{"compound": "2H-molybdenum disulfide", "space_group": "P63/mmc", "system": "C_S–Re_Mo complex, 2H phase, experimental lattice parameters, -1 charge state, Cs symmetry", "method": "HSE06 hybrid DFT", "length of the defect's C-Re bond [Å]": 1.954}